Calculated properties

[ωB97M-V//ωB97X-D3(BJ)] gaseous NiH(dmamp), name: (1-dimethylamino-2-methyl-2-propoxo)hydridonickel: ground-state spin multiplicity = 3
[ωB97M-V//ωB97X-D3(BJ)] gaseous Co(EtCp)(OH)⁺, cation of: (ethylcyclopentadienyl)(hydroxo)cobalt (remark: a ground state's spin is unsure): ground-state spin multiplicity = 1
[ωB97M-V//ωB97X-D3(BJ)] gaseous Fe(iPr-amd)2⁻, anion of: bis(N,N'-diisopropylacetamidinato)iron (remark: more diffuse functions might bind the anion more; the ion is at best metastable): ground-state spin multiplicity = 4
[ωB97M-V//ωB97X-D3(BJ)] gaseous Pt(CH3O)3F3: ground-state spin multiplicity = 3